DFT results

PBEsol gives the (11-20) surface of CuFeSb [R3m] (8.1 Å film) a mean density of states in a window of roughly ±0.2 eV centred on EF of 0.643 states/eV per atom, a spin polarisation near the Fermi level of -21.08 % and a max. atomic spin moment ms of 2.849 μB.

PET-OMat-S (machine-learned potential) gives La₅As₄Bi [No. 166] an atomic volume of 31.0 Å³ per atom.

PBEsol predicts that Ru₄PdSi₅ [No. 123] has a c33 of 360.7 GPa, a c44 of 78.68 GPa, a Voigt-Reuss-Hill Poisson ratio ν_VRH of 0.326, a polycrystalline longitudinal sound velocity of 6.681 km/s, a vt (polycrystal) of 3.398 km/s and a Debye characteristic temperature from elastic data of 487.1 K.

LDA gives OsRu₂Pd₄ [No. 12] a mean density of states in a window of roughly ±0.4 eV centred on EF of 1.148 states/eV per atom.